First-principles data

The etch step (*Ge)SiH3 + HF(g) + H2O(g) → *GeH + H2O(g) + SiH3F(g) (HF breaking the last Si-Ge back bond, with H2O as the proton's relay) on (111) surface of germanium with every outermost atom terminated by a single hydrogen atom (A_cell = 1.25 nm²) was studied in r²SCAN+rVV10 (remark: its k-points omit Γ, so the gap may be too wide), where its highest occupied level of the slab (before the step, relative to vacuum) equals -4.67 eV, its lowest unoccupied level of the slab (before the step, relative to vacuum) equals -3.19 eV, its highest occupied level of the slab (after the step, with any gaseous product gone, relative to vacuum) equals -4.69 eV and its lowest unoccupied level of the slab (after the step, with any gaseous product gone, relative to vacuum) equals -3.20 eV.

Within DFT (LDA), polar orthorhombic (Pca21) HfO2 with Ti on 6.25% of the cation sites ((001) film at +2% biaxial strain, one quasi-random Hf30Ti2O64 cell, uniform polarization reversal with the polar and spacer layers swapping roles) (remark: not checked against measurements; probably an upper bound) is found to have a switching barrier of 14.1 meV per formula unit.

the InCl2(H2O)-SbH2 + H2O2 reaction in water (In–Sb bond oxidation, cluster model of InSb) (stepwise oxidative pathway, 1 M etchant, 3 added explicit waters) was studied in PBE0-D3(BJ)/SMD//B3LYP-D4 (remark: this method missed its lab check; the change with temperature is unreliable; the metal has fewer neighbors than in many solids, so may react far more easily than its film; the metal may hold too few waters; ωB97M-V's barriers on metals are below measured ones), where its log10 of the Eyring rate per bond in s⁻¹ (80 °C, 1 mol/L of etchant) equals -4.8.

A Pd_i center in bixbyite La2O3 was studied in DFT (r2SCAN) (remark: the spin is unsure; a lower state may be missing), where its local moment on the Pd atom (charge -3, in its PAW sphere) equals 0.03 μB.

Al(CH3CH(CH2)CH3)2(Me-amd) on Al/Ru-terminated RuAl(110) (Me-amd: N,N'-dimethylacetamidinate) was studied in detailed balance with unit sticking on r²SCAN+rVV10//rev-vdW-DF2 (remark: the same calculation in rev-vdW-DF2 missed its lab check on binding energies; the slab's lower magnetic state isn't used), where its log10 of the desorption rate constant in s⁻¹ (200 °C) equals -11.6, its log10 of the desorption rate constant in s⁻¹ (300 °C) equals -5.8 and its log10 of the desorption rate constant in s⁻¹ (400 °C) equals -1.7.

Within DFT (PBEsol), calcium and titanium co-doped AlN, hexagonal BN-like polymorph with planarity enforced, 16.7% and 16.7% of cation sites respectively (Al32Ca8Ti8N48 SQS supercell, one configuration, coherent with wurtzite (0001) at +3% biaxial strain) (remark: not checked against measurements) is found to have an energy relative to the wurtzite film of 122.4 meV per formula unit.

the vapor-phase protolysis SiF2(CH3)(N(CH3)2) + HF -> SiF3N(CH3)2 + CH4 was studied in transition-state theory with Eckart tunneling on PW6B95-D3(BJ)//ωB97X-D3(BJ) (remark: the same calculation in ωB97M-V missed its lab check on rates), where its log10 of the rate constant in cm³ molecule⁻¹ s⁻¹ (100 °C, high-pressure limit) equals -31.8, its log10 of the rate constant in cm³ molecule⁻¹ s⁻¹ (200 °C, high-pressure limit) equals -28.1, its log10 of the rate constant in cm³ molecule⁻¹ s⁻¹ (300 °C, high-pressure limit) equals -25.7 and its log10 of the rate constant in cm³ molecule⁻¹ s⁻¹ (400 °C, high-pressure limit) equals -23.9.

Within DFT (r2SCAN), a Ga atom (bonded to 5 O; to 4 O without the defect; 3.81 Å from the defect) at an O vacancy with one H 2.9 Å away (charge -1; as H on metal; the missing O was bonded to 1 Ga and 3 Zn; the metals nearest to the vacant site are Zn at 1.7 Å, Ga at 1.7 Å, Zn at 1.7 Å, Zn at 2.6 Å and Zn at 2.9 Å) in amorphous mixed oxide of indium, gallium and zinc in the atomic proportions 1:3:6 (remark: not checked against measurements; a learned potential made the glass; metals trap two of the electrons, and in HSE06 such forms are almost never as stable as charge +1; without the cell's charged background, about 0.2 eV higher per unit of positive charge; with the core hole its sign may differ) is found to have an initial-state Ga 1s binding-energy shift (relative to its element's mean in the defect-free film) of 0.11 eV and an initial-state Ga 1s binding-energy shift (relative to the same atom without the defect) of 0.10 eV.

Within r²SCAN+rVV10, the reaction Al (adatom) + Ga (top layer) → Al (top layer) + Ga (adatom) (incorporation of an adatom) on GaP(110) clean surface (in-plane supercell area 1.25 nm²) is found to have a Bader charge of the Al atom (as an adatom) of 1.38 e and a Bader charge of the Al atom (in the top layer) of 2.09 e.

the gas-phase dissociative ionization e⁻ + BF3(thf) → BF2(thf) + F⁺ + 2 e⁻ (thf: tetrahydrofuran) was studied in CCSD(T)//ωB97X-D3(BJ) (remark: not checked against measurements), where its thermochemical threshold energy at 0 K equals 24.81 eV.

A Fe atom (in C4FeO4; bonded to 4 C, and to O of the surface) of the adsorbed product of the step Fe(CO)5 → Fe(CO)4* + CO on hydroxylated α-Al2O3(0001), with 15.3 bridging OH per nm² (coverage 0.73 per nm²) was studied in PBEsol ΔSCF on r²SCAN+rVV10 geometries (remark: its lab check passed, but had no case like this; its calibration, in a metal, may not carry over; the product may have lower forms; less sure, as electrons probably drifted into a level that the hole pulls down; less sure for a transition metal in a compound), where its core-level Fe 2p3/2 binding energy (from the vacuum level of the adsorbate-free surface, calibrated to one measured line) equals 713.48 eV.

Within r²SCAN+rVV10, a free-standing (010) film of 10 cation layers cut from β (C2/m) Ga2O3 (indexed on a 12.2 × 3.0 × 5.8 Å cell, with 3 × (O added as a peroxide) on each face per 69 Å² cell) (remark: not checked against measurements) is found to have an effective coordination number in cation layer 1 (counted from the surface, mean of both faces) of 4.0, an effective coordination number in cation layer 2 (counted from the surface, mean of both faces) of 4.7, an effective coordination number in cation layer 3 (counted from the surface, mean of both faces) of 4.75, an effective coordination number in cation layer 4 (counted from the surface, mean of both faces) of 4.9 and an effective coordination number in cation layer 5 (counted from the surface, mean of both faces) of 4.9.

La_Hf-H_i in zircon-type HfSiO4 (charge -1, spin 1/2, about C1 symmetry, nucleus: La with 8 O at 2.31 to 2.50 Å and 1 H at 2.62 Å, part of the defect, 2.62 Å from the atom with the most spin) was studied in hybrid DFT (HSE06) (remark: this charge is never the stable one; the isotropic part lacks core polarization), where its principal ¹³⁹La hyperfine value (smallest in size) equals -18.5 MHz, its principal ¹³⁹La hyperfine value (middle in size) equals -19.3 MHz and its principal ¹³⁹La hyperfine value (largest in size) equals -20.2 MHz.

Within PBEsol ΔSCF on r²SCAN+rVV10 geometries, an N atom (in C4H12N2Ti; bonded to 2 C and Ti) of the adsorbed product of the step Ti(NMe2)3* → Ti(NMe2)2* + NMe2* (earlier: Ti(NMe2)4 dissociates at its bond to NMe2) on pristine tungsten (110) substrate (surface concentration Γ = 0.88 nm⁻²) (remark: not checked against measurements; the product may have lower forms; the hole is probably overscreened in this small cell) is found to have a core-level N 1s binding-energy shift (relative to N bonded to 2 C and Ti in gaseous Ti(NMe2)4, after adding the adsorbate-free surface's work function) of -0.15 eV.

Within rev-vdW-DF2, AlH3(N(CH3)3) adsorbed on Al/Ir-terminated IrAl(110) precovered with 9.8 F per nm² (slab cell with a surface area of 1.02 nm²) (remark: the surface itself rearranges; a bond is so stretched that an adsorbate may be little more than its pieces; the layer rearranges into a lower form than its reference; it may split as it lands; the layer has a lower arrangement that the search missed; the search may have missed a lower arrangement of the layer; may include a further rebuilding of the surface) is found to have a net Bader charge on the adsorbate of 1.07 e, a work function change on adsorption of -1.89 eV and a highest harmonic wavenumber of the adsorbate of 3085 cm-1.

the first transition state in the aqueous cleavage of the Zr-O bond of ZrF3-OSi(OH)3 (a cluster model of a silicate of Zr) by H3PO4 (3 further explicit waters, etchant at 1 mol/L, a path on which the metal first binds the new group; at this point: Zr-O forms) was studied in B3LYP-D4/C-PCM, where its Zr-O distance (bond to the leaving group) equals 2.027 Å, its magnitude of the imaginary frequency equals 65 cm-1, its Zr-O distance (forming bond) equals 3.074 Å and its angle between the forming bond and the bond to the leaving group equals 80 degrees.

an N vacancy with 2 H atoms added near the interface between Si3N4 and Si(001) (2.1 Å into the a-Si3N4 from interface 1) was studied in HISS (remark: one site in one model; the defect moves or rebonds away from this site; includes a wider rearrangement of the stack; not checked against measurements), where its binding energy (positive if bound) relative to 2 free H atoms (Fermi level at mid-gap of Si) equals 5.46 eV and its binding energy (positive if bound) relative to 2 free H atoms (Fermi level at the CBM of Si) equals 6.87 eV.

Within LAK on r²SCAN geometries, a Ga atom (bonded to 4 O; 3.68 Å from the defect) at an O vacancy (charge +2; the missing O was bonded to 2 Ga and 1 Zn; nearest metals Ga at 1.9 Å, Ga at 2.1 Å, Zn at 2.5 Å, Ga at 3.4 Å and Ga at 3.5 Å) in amorphous GaZnO_x (Ga/Zn = 2/1) (remark: such values missed their lab check; a learned potential made the glass) is found to have a quadrupole coupling C_Q of ⁷¹Ga of 22.0 MHz.

Within harmonic transition-state theory on rev-vdW-DF2, CH3CH(CH3)OH(ads) → CH3C(CH3)OH(ads) + H(ads) on Ru(0001) with 2.9 nm⁻² of preadsorbed trimethylenemethane (1.02 nm² cell, tmm: trimethylenemethane) (remark: this method missed its lab check on clean surfaces' barriers; may be too fast, as any rise to the separated fragments isn't counted) is found to have a log10 of the forward rate constant in s⁻¹ (200 °C) of -2.8, a log10 of the forward rate constant in s⁻¹ (300 °C) of -0.5, a log10 of the forward rate constant in s⁻¹ (400 °C) of 1.1 and a log10 of the reaction probability per collision from the gas (300 °C, if the layer doesn't block it) of -13.5.

Within harmonic transition-state theory on optB88-vdW//rev-vdW-DF2, the reaction Al(acac)(CH3)* → Al(acac)* + CH3* on Al/Cu-terminated η2-CuAl(001) (axes b < c < a) (acac: acetylacetonate) (remark: the same calculation in rev-vdW-DF2 missed its lab check on barriers; the barrier may be too low, as DFT didn't follow the whole path; a much lower path may exist) is found to have a log10 of the forward rate constant in s⁻¹ (200 °C) of -5.8, a log10 of the forward rate constant in s⁻¹ (300 °C) of -2.4, a log10 of the forward rate constant in s⁻¹ (400 °C) of 0.0 and a log10 of the backward rate constant in s⁻¹ (300 °C, per site at unit coverages) of 2.6.

Within r²SCAN on r²SCAN+rVV10 geometries, a V atom (in Cl2OV; bonded to O and 2 Cl, and to N of the surface) of the adsorbed product of the step N-H* + VOCl3 → N-VOCl2* + HCl on β-Si3N4(0001) (6.0 NH2/nm², 6.0 NH/nm²) (surface concentration Γ = 0.67 nm⁻²) (remark: the product may have lower forms) is found to have a Bader charge of V (ground state) of 1.99 e.

Within DFT (r2SCAN), cleavage fracture on (100) planes in cubic CuZn [Pm-3m] (cleaved between atomic layers 1.46 Å apart, one surface Zn-terminated and the other Cu-terminated) is found to have a density of broken bonds of 70.4 per nm² and a longitudinal elastic stiffness along the plane's normal of 144 GPa.

Within DFT (PBEsol), P42/nmc tetragonal ZrO2, Pr on 12.5% of cation sites, compensating O vacancies on 3.12% of O sites (σ = 0, single SQS configuration, Zr28Pr4O62) (remark: not checked against measurements) is found to have a shortest edge of the pseudocubic cell of 5.137 Å, a middle edge of the pseudocubic cell of 5.140 Å and a longest edge of the pseudocubic cell of 5.173 Å.

a single Mo adatom on Pt(111) under 3% of biaxial tension was studied in DFT (PBEsol), where its distance to the nearest Pt atom (at its lowest site) equals 2.32 Å, its height above the clean surface's outermost atom (at its lowest site) equals 1.39 Å, its Bader charge (at its lowest site) equals 0.99 e, its magnitude of its Hirshfeld spin moment (at its lowest site) equals 0.00 μB and its energy in the hcp hollow less that in the fcc hollow equals 0.086 eV.